Crystal	Symmetry	System	experimental value	Theory	Result
W4S4Se3Te	Pm	-	-	r²SCAN+D3(BJ)	heat of formation -0.71 eV/atom
CoCl2	-	2D slab	-	rev-vdW-DF2	E_vac − E_VBM 6.38 eV
TiZrN2	P-6m2	-	-	LDA (VWN)	computed band gap E_g 0.00 eV
ferroelectric LiNbO3	R3c	-	band gap 4.0 eV (trigonal)	GW (G0W0 from PBE)	computed band gap E_g 5.02 eV
RuNiGeSi	Pm	-	-	r²SCAN+rVV10	heat of formation -0.43 eV/atom
InSbSe2Te	-	2D slab, 2L, twist angle 0°, Te aligned over a subsurface Se atom	-	PBE+D3(BJ)	cell parameter a 4.066 Å; mean nearest-neighbor separation 2.845 Å; thickness between the outermost atoms 16.22 Å; vertical separation of the two layer centers 9.507 Å
TaS2	-	2D slab, 2L, θ = 180°, S atop S	-	LDA (VWN)	computed band gap E_g 0.00 eV
InGaPAs	Pmm2	SL with (m, n) = (1, 1)	-	BLYP	Θ_D (elastic) 296.1 K